DFT results

1. ordered TiSe0.25Te1.75 (#156): rev-vdW-DF2 formation energy -0.66 eV/atom
2. C7H5Sb (#7): DFT-LDA (remark: doubtful: it includes the strain energy of another functional's geometry) formation energy 0.40 eV/atom
3. InAl4N2As3 (#160): DFT-LDA (remark: doubtful: it includes the strain energy of another functional's geometry) formation energy -0.45 eV/atom
4. AgAu3Ga4O8 (#166): HSE06 hybrid DFT formation energy -1.23 eV/atom